Calculated properties

Crystal & Space group & Case & Functional & Remark & e²qQ/h of ⁷³Ge [MHz] \\
\hline
rutile germanium(IV) oxide & #136 & $\mathrm{Pt_{Ge}}$ center, charge +1, spin 1/2, about D2h symmetry, nucleus: Ge with 6 O at 1.85 to 1.92 Å, 2.94 Å from the atom with the most spin, mean of 2 alike & r²SCAN on HSE06 geometries & the sign means little, as η is near 1 & 19.4 \\